compound	symmetry	system	functional	remark	result
α-GeTe	R3m	Cu on Ge's site	DD-RSH-CAM	this method missed its lab check	max. stable charge state q 0.00 e; lowest thermodynamically stable charge state -1 e
wurtzite AlN	P63mc	Cr on Al's site	HSE06	a charge may not be stable; this method missed its lab check	max. stable charge state q 2 e